First-principles data

trigonal Ga₃NPSb (P3m1) by PBEsol -> wavenumber of the lowest-lying optical phonon at the Brillouin zone centre (negative if imaginary) 44.62 cm^-1
orthorhombic Ca₂LaRh (Cmcm) by PBEsol -> wavenumber of the lowest-lying optical phonon at the Brillouin zone centre (negative if imaginary) 56.54 cm^-1
ZrV4Ru5 (P4/mmm) by MACE-MPA-0 (machine-learned potential) -> wavenumber of the lowest-lying optical phonon at the Brillouin zone centre (negative if imaginary) 49.80 cm^-1
orthorhombic BaMo₂F₈ (Immm) by PBEsol (remark: not the ground state) -> wavenumber of the lowest-lying optical phonon at the Brillouin zone centre (negative if imaginary) 67.26 cm^-1
tetragonal BaRuZnP (P4/nmm) by PBEsol -> wavenumber of the lowest-lying optical phonon at the Brillouin zone centre (negative if imaginary) 37.95 cm^-1
tetragonal PdNi₄Cu₄ (I4/mmm) by MACE-MPA-0 (machine-learned potential) -> wavenumber of the lowest-lying optical phonon at the Brillouin zone centre (negative if imaginary) 126.6 cm^-1
orthorhombic TiCoAl₄ (Amm2) by MACE-MPA-0 (machine-learned potential) -> wavenumber of the lowest-lying optical phonon at the Brillouin zone centre (negative if imaginary) 90.13 cm^-1
orthorhombic Cd₄ZnS₄Te (Imm2) by PBEsol -> wavenumber of the lowest-lying optical phonon at the Brillouin zone centre (negative if imaginary) 28.45 cm^-1
tetragonal ZrPt₂Si₂ (P4/nmm) by PBEsol -> wavenumber of the lowest-lying optical phonon at the Brillouin zone centre (negative if imaginary) 63.76 cm^-1
tetragonal CaLaSe₂ (I4₁/amd) by PET-OMAD-S (machine-learned potential) -> wavenumber of the lowest-lying optical phonon at the Brillouin zone centre (negative if imaginary) 57.03 cm^-1
Ca2LaTaO6 (C2/m) by SevenNet-0 (machine-learned potential) -> wavenumber of the lowest-lying optical phonon at the Brillouin zone centre (negative if imaginary) 48.73 cm^-1
tetragonal Ca₃Mg₄Sc (P4/mmm) by PET-OMAD-S (machine-learned potential) -> wavenumber of the lowest-lying optical phonon at the Brillouin zone centre (negative if imaginary) 76.36 cm^-1